Computed values

an unsupported 8-cation-layer (101) slab cleaved from ferroelectric o-Hf₀.₅Zr₀.₅O₂ (Pca21) (polar c axis, alternating Hf/Zr planes, 3 × (O → 2 F) per 37 Å² surface cell on each side) was studied in r2SCAN+rVV10 (remark: not checked against measurements), where its ⟨d_bond⟩ in cation layer 7 from the P+ face equals 2.115 Å and its ⟨d_bond⟩ in cation layer 8 from the P+ face equals 2.059 Å.

Within r2SCAN+rVV10, an unsupported 8-cation-layer (101) slab cleaved from ferroelectric o-ZrO₂ (Pca21) (polar axis: c, substitution: O → NH, number per face per cell: 3, cell area: 37 Å², face labels: by as-cut polarization) (remark: not checked against measurements; the film left that phase as it relaxed, and what it became depends on the search) is found to have a ⟨d_bond⟩ in cation layer 7 from the P+ face of 2.138 Å and a ⟨d_bond⟩ in cation layer 8 from the P+ face of 2.146 Å.

Within r2SCAN+rVV10, an unsupported 8-cation-layer (011) slab cleaved from ferroelectric o-HfO₂ (Pca21) (clean slab at +3% equibiaxial strain, polar axis along [001], surfaces named for the initial (as-cut) polarization direction) (remark: not checked against measurements; the film left that phase as it relaxed, and what it became depends on the search) is found to have a ⟨d_bond⟩ in cation layer 7 from the P+ face of 2.129 Å and a ⟨d_bond⟩ in cation layer 8 from the P+ face of 2.113 Å.